We ran HSE06 on a (110) thin film of Al2 Au1 Sc3 (about 10 Å thick, with gallium in place of the outermost aluminum) and found that its theoretical energy gap is 0.00 eV. We ran HSE06 on Al3 Ni1 Y1 (Pnma) and found that its theoretical energy gap is 0.00 eV. We ran PBEsol on the (100) facet of H1 Na1 Sb2 Sr3 (Immm) (film thickness 11.8 Å) and found that its theoretical energy gap is 0.00 eV. When the (100) facet of Cs4 H1 I1 Te1 (I4mm) (film thickness 11.3 Å) is calculated with HSEsol, the theoretical energy gap is 2.09 eV. We ran PBEsol on the (100) facet of B2 Mn2 Y1 (I4/mmm) (film thickness 6.9 Å) and found that its theoretical energy gap is 0.00 eV. When a 2D form of Bi2 In2 Sb2 Te9 (Cm) (1 ML) is calculated with HSE06+D3(BJ), the theoretical energy gap is 0.63 eV. We ran HSE06 on the (10-10) surface of ScAu5 (P-62m) (13.0 Å film) and found that its theoretical energy gap is 0.00 eV. When the (001) facet of wolframite indium orthotantalate (film thickness 7.8 Å) is calculated with LDA, the theoretical energy gap is 2.58 eV.